Computed values

Q: What does LDA (VWN) give for Ga₃Zr [I4/mmm]?
A: The computed energy band gap is 0.00 eV.

Task: estimate the HSE06+BSE result for calcium orthostannate [Pbam] (+3% biaxial (100) strain at constant perpendicular cell length).
Answer: n(589 nm) with excitonic effects 2.047